DFT results

With r2SCANh, we obtain for IBr3 (space group P-1) a computed VBM–CBM gap of 2.08 eV.

Calculations on CoPtNi (space group P3m1) (+1.5% isotropic strain within the (11-20) plane) with DFT (PBEsol) yield a mean atomic volume of 12.5 Å3/atom.

Calculations on Ba3MgFe2O9 (space group P-3m1) with DFT-LDA yield a net magnetic moment μ of 0.00 μ_B/atom.

With DFT (PBEsol), we obtain for Ti2VCN2 (space group I4mm) (at 8 GPa) a DOS near EF (about ±0.4 eV) of 0.454 states/eV per atom.

Calculations on ordered Ba0.25Ca0.75Se (space group I4/mmm) with DFT (r2SCAN) yield a hole effective mass (harmonic mean over directions) of 0.475 m₀ and a total-energy difference E − E(ordered P4/mmm) of 5.781 meV atom⁻¹.

With r2SCAN+D3(BJ)-ATM, we obtain for Sn2TiO4 (space group P4_2/mbc) a formation energy of -2.23 eV per atom.

With DFT (r2SCAN), we obtain for SrNiPb2 (space group Cmcm) (at 1.5 GPa) a unit cell dimension a of 4.729 Å, a cell parameter along the b axis of 18.61 Å, a c-axis lattice parameter of 4.725 Å, a calculated density of 8.959 g cm⁻³, a mean nearest-neighbour distance of 2.801 Å and a shortest bond length from Sr to its first coordination sphere of 3.515 Å.

Calculations on Bi2Si3O9 (space group P6_3/m) (-1.5% isotropic strain within the (10-10) plane) with DFT (PBEsol) yield a computed VBM–CBM gap of 3.43 eV.